hexagonal Y<sub>3</sub>Rh<sub>2</sub>PtSn<sub>3</sub> in P-62m was studied in r2SCAN, where its wavelength (dip in reflectance) equals 630 nm and its reflectance (dip in reflectance) equals 48 %. orthorhombic LaNi<sub>4</sub>Sn<sub>6</sub> in Fmm2 was studied in r2SCAN, where its wavelength (dip in reflectance) equals 500 nm and its reflectance (dip in reflectance) equals 51 %.